Compound	Symmetry	Case	Theory	Remark	Result
aluminum nitride AlN	-	nitrogen monovacancy next to gallium at the aluminum position, M_tot = 0 μ_B at q = +1, M_tot = 1 μ_B at q = 0	DFT (r2SCAN)	such values missed their lab check	emission width at 0 K (electron capture at charge +1) 0.49 eV; emission width at 0 K (hole capture at charge 0) 0.51 eV
an O vacancy near the interface of amorphous La2O3 on amorphous SiO2	-	1.8 Å into the amorphous La2O3 from interface 1, at a site bonded to 4 La, Fermi level at the VBM of amorphous La2O3, against O2 molecules	hybrid DFT (HSE06)	one site in one model; a nearby site is lower; a lower state of another sort isn't counted; not checked against measurements	formation energy (charge +1) 2.21 eV
InAl3As4	P-43m	Cr on Al's site, an ordered alloy	hybrid DFT (HSE06)	-	distance from the Cr atom to its nearest neighbour, As (charge +1) 2.45 Å; displacement of the Cr atom from the lattice site (charge +1) 0.01 Å; distance from the Cr atom to its nearest neighbour, As (charge 0) 2.49 Å; displacement of the Cr atom from the lattice site (charge 0) 0.03 Å; distance from the Cr atom to its nearest neighbour, As (charge -1) 2.52 Å; displacement of the Cr atom from the lattice site (charge -1) 0.00 Å
La replacing Zr in the TiN(001) / a-ZrO2 / TiN(001) stack with 5.2 O atoms per nm² in excess	-	interface 1, 2.7 Å from the electrode's outermost plane, site bonded to 1 N and 6 O, 8.6×10¹³ /cm²	LAK	one site in one model	number of Bader electrons that the electrode gains from the defect -0.37; Bader charge of the La atom 2.16 e
(0001) surface of β-Si3N4 bearing 6.0 NH2 and 6.0 NH per square nanometer	-	band of the N-H stretch of weakly hydrogen-bonded NH bonded to two Si (2 modes per cell) at the reacting site before the step N-H* + SiCl4 → N-SiCl3* + HCl, 1.5 nm² supercell	r²SCAN+rVV10	not checked against measurements	infrared intensity (per cell, field normal to the surface) 22 km/mol
gas-phase dissociative electron attachment e⁻ + CrO2Et2 → CrO2Et⁻ (rearranged) + C2H5	-	-	r²SCAN-D4//ωB97X-D3(BJ)	not checked against measurements; the double hybrid and the other functionals disagree	thermochemical threshold energy at 0 K -0.03 eV
SiC	P63mc, No. 186	indium on the silicon sublattice at the Si core of a basal 90° Shockley partial, 4H polytype, Burgers vector 1/3⟨1-100⟩, line along ⟨11-20⟩, glide plane (0001), core structure: glide set, with the double-period reconstruction, one defect per 12.3 Å of line	HSE06 on r²SCAN geometries	the same calculation in r2SCAN missed its lab check in Si	binding energy to the dislocation (positive if they attract, charge -1) 1.21 eV
clean rutile SnO2 (110) surface	-	ordered monolayer of the phosphonic acid C12H27O3P (R-PO(OH)2 → RPO3H* + H*, R = dodecyl, H* on a surface anion)	optB88-vdW on rev-vdW-DF2 geometries	this kind of calculation missed its lab check; sensitive to the slab's thickness; at one density or more, not every molecule is bonded to the surface; at one density or more, a proton has passed between the heads, so the equation gives their average form; at one density or more, protons moved, so the layer isn't quite the equation's product	packing density with the lowest energy per molecule (out of 2.33, 3.11 and 4.66) 2.33 molecules/nm²
Rh	Fm-3m, No. 225	(111) cleavage through a layer of interstitial H, 8.0 H atoms/nm² (1 per 2 primitive surface cells), charge-neutral supercell, cleaved between atomic layers 2.19 Å apart	DFT (r2SCAN)	-	rigid separation energy (rigidly separated, far apart) 3.705 J/m²
otherwise H-covered Si(110)	-	band of the Si-Cl stretch of Cl bonded to Si (one mode per cell) at the reacting site after the step SnCl4(g) → SnCl3* + Cl* (at two bonded surface atoms (bare Si and bare Si)), 1.3 nm² cell	DFT (PBEsol)	the product may have lower forms	harmonic wavenumber 515 cm-1
zircon (ZrSiO4)	-	yttrium at the zirconium position next to aluminum at the silicon position, charge -1, spin 1/2, about Cs symmetry, nucleus: Al with 4 O at 1.70 to 1.80 Å, part of the defect, 1.8 Å from the atom with the most spin	DD-PBE0 on HSE06 geometries	-	net spin on the atom (in its Voronoi cell) -0.004 electrons
gallium aluminum phosphide Ga3AlP4	P-43m, No. 215	lithium at the gallium position, ordered phase of the alloy	DD-RSH-CAM	a charge may not be stable; a further charge may be stable	highest stable charge 0.00 e
gallium antimonide GaSb	-	antimony antisite on the gallium site, M_tot = 0 μ_B at q = +2, M_tot = 1 μ_B at q = +1	r²SCAN + one-dimensional multiphonon theory with HSE06 coupling	from an extrapolated curve; other routes probably dominate; such values missed their lab check badly, and real capture can be far faster	direct multiphonon capture cross-section at 300 K (electron capture at charge +2) 9.1e-16 cm²
gaseous PH(NHMe)2	-	name: bis(methylamino)phosphine	binary-encounter-Bethe (BEB) theory on G0W0 levels//ωB97X-D3(BJ)	not checked against measurements	total electron-impact ionization cross section at 70 eV 15.6 Å²; total electron-impact ionization cross section at 100 eV 15.0 Å²; total electron-impact ionization cross section at 200 eV 11.7 Å²; total electron-impact ionization cross section at 500 eV 6.81 Å²; total electron-impact ionization cross section at 1000 eV 4.10 Å²
amorphous In-Ga oxide (In:Ga = 2:1)	-	Ga atom (bonded to 5 O; 3.75 Å from the defect) at interstitial H (charge -1; as H on metal; nearest metals Ga at 1.7 Å, In at 1.9 Å, In at 2.9 Å, In at 3.2 Å and Ga at 3.6 Å)	LAK on r²SCAN geometries	such values missed their lab check; a learned potential made the glass; usually not the lowest form at this charge; the sign means little, as η is near 1	quadrupole coupling C_Q of ⁷¹Ga 13.6 MHz
interstitial O near the interface of orthorhombic HfO2(100) on amorphous SiO2	-	4.8 Å into the amorphous SiO2 from interface 1, bonded to 2 Si at charge 0, bonded to 2 Si at charge -2	DFT (r2SCAN)	one site in one model; the defect moves or rebonds away from this site; its depth differs with its charge; the same calculation in HSE06 missed its lab check	transition level above valence band of orthorhombic HfO2 (0/-2) 1.98 eV